Mn2AuAl (space group Pmmm), (110) surface, 6.7 Å film by PBEsol => surface energy γ 1.5 J/m2
rhombohedral HgZrS3 (space group R-3c, rhombohedral), (11-20) face, slab thickness = 6.6 Å by PBEsol => surface energy γ 0.4 J/m2